tetragonal ordered Ga0.5Al0.5Sb (P-4m2), biaxially strained by +0.75% in the (001) plane
functional: DFT-PBEsol
lattice constant a: 4.379 Å
lattice constant c: 6.089 Å
density: 4.840 g/cm³
mean distance to the nearest neighbour: 2.664 Å
shortest distance from Ga to its first shell of neighbours: 2.661 Å
longest distance from Ga to its first shell of neighbours: 2.661 Å

rocksalt CaSe, biaxially strained by +2.4% in the (001) plane
functional: DFT-PBEsol
density: 3.771 g/cm³
mean distance to the nearest neighbour: 2.910 Å
shortest distance from Ca to its first shell of neighbours: 2.910 Å
longest distance from Ca to its first shell of neighbours: 3.002 Å
strain normal to the (001) plane: -0.741 %
experimental value: unstrained CaSe (Fm-3m): density = 3.82 g/cm³

calcite-type ScBO3
functional: DFT-PBEsol
electron effective mass: 1.42 electron masses

rocksalt CsH (Fm-3m)
functional: DFT (LDA)
electron effective mass: 0.41 electron masses

cubic TiWRuAl (F-43m)
functional: DFT-PBE
density of states within about 0.2 eV of the Fermi level: 1.252 states/eV per atom
mean Fermi velocity: 2.920 10⁵ m/s

hexagonal ordered Mg0.5Zn0.5O (P-6m2), biaxially strained by -1% in the (0001) plane
functional: DFT (LDA)
volume: 10.6 Å³ per atom

NiAs-type PtSn (P6_3/mmc), P = 4 GPa
functional: optB88-vdW
lowest optical phonon at the zone centre (negative if imaginary): 73.08 cm⁻¹

Ba4Te3S (Pm-3m)
functional: r2SCAN+D3(BJ)
energy of mixing from BaS and BaTe in the Fm-3m structure: 64.23 meV/atom